| formula | space group | system | experimental value | functional | remark | formation energy [eV per atom] |
|---|---|---|---|---|---|---|
| Ag5CuSn6 | R-3 | - | - | LAK | doubtful: it includes the strain energy of another functional's geometry | 0.26 |
| ZrCuInBi | P4/nmm | - | - | PW91 | doubtful: it includes the strain energy of another functional's geometry | -0.11 |
| LiOsO3 | R-3c | - | - | AM05 | - | -1.32 |
| BiSb3 | R3m | - | - | PET-MAD-S 1.6 (machine-learned potential) | doubtful: it relaxed to a cell whose proportions differ from the given one's by over 8% | -0.01 |
| WTi3Se5TeS2 | P3m1 | - | - | rVV10 | - | -0.85 |
| sulvanite-type copper tantalum selenide | P-43m | - | - | r²SCAN | - | -0.60 |
| SC16 GaAs | Pa-3 | - | GaAs (F-43m): formation enthalpy -71 kJ/mol (298 K) | r²SCAN | doubtful: it includes the strain energy of another functional's geometry | -0.29 |
| InGaAs2 | Cm | - | - | GGA-PBEsol | - | -0.24 |
| BiSb3Se2S4 | Cm | - | - | PET-OMAD-S+D3(BJ) (machine-learned potential) | - | -0.37 |
| Cd3HgZnTe5 | R3m | - | - | PET-OMAD-S (machine-learned potential) | - | -0.32 |
| In5GaAs6 | Cm | - | - | LDA | - | -0.23 |
| K3MgCd2F9 | P-3m1 | - | - | GGA-PBEsol | - | -2.69 |
| ordered CoSi0.25Ge0.75 | R3 | - | - | GGA-PBE | - | -0.28 |
| η-AuSn4 | Ccce | - | AuSn4 (η, Aea2): formation enthalpy -38.7 kJ/mol (273 K) | r²SCAN | doubtful: it includes the strain energy of another functional's geometry | 0.02 |
| IrPt4 | I4/m | - | - | MACE-MPA-0 (machine-learned potential) | - | 0.05 |
| BPC2 | P2221 | - | - | GGA-PBEsol | - | 0.18 |
| PdCoIr2Si8 | Cmmm | - | - | LDA | - | -0.52 |
| lithium metagermanate (Li2GeO3) | Cmc21 | - | - | r²SCAN | - | -2.13 |
| indium monotelluride (InTe) | C2/m | - | InTe (I4/mcm): formation enthalpy -17.2 kcal/mol (298 K) | PBE+D3(BJ) | doubtful: it includes the strain energy of another functional's geometry | -0.27 |
| germanium nitride (Ge3N4) | I-43d | - | Ge3N4 (phase not stated): formation enthalpy -61.9 kJ/mol (298 K) | PET-OMat-S (machine-learned potential) | - | -0.05 |
| Sn2SiGeO8 | Immm | - | - | LDA | - | -2.19 |
| ordered CdSe0.5Te0.5 | P3m1 | - | - | PET-OMat-S (machine-learned potential) | - | -0.53 |
| ordered Ba0.75Sr0.25 | Fm-3m | - | - | PBE+D3(BJ) | doubtful: it includes the strain energy of another functional's geometry | 0.00 |
| LaAu | Cmcm | - | - | GGA-PBEsol | - | -0.79 |
| PbSnO2 | Pmm2 | 2D form, 1 layer | - | MACE-MPA-0 (machine-learned potential) | doubtful: it includes the strain energy of another functional's geometry | -1.32 |
| Mg2Ga3AlO8 | Cm | - | - | optB88-vdW | doubtful: it includes the strain energy of another functional's geometry | -2.57 |
| Co3NiSiGe | Pm | - | - | SCAN | doubtful: it includes the strain energy of another functional's geometry | -0.30 |
| Sb4S3Te3 | Cm | sheet, 1 layer | - | PBE+D3 | doubtful: it includes the strain energy of another functional's geometry | -0.12 |
| In2Al3Sb5 | Imm2 | - | - | LAK | doubtful: it includes the strain energy of another functional's geometry | -0.26 |
| Ta2NbSi6 | C222 | - | - | LDA | doubtful: it includes the strain energy of another functional's geometry | -0.59 |
| CdZn4SSe4 | Imm2 | - | - | GGA-PBE | - | -0.70 |
| In9Al2GaSe12 | P31m | - | - | PBE+D3(BJ) | - | -0.51 |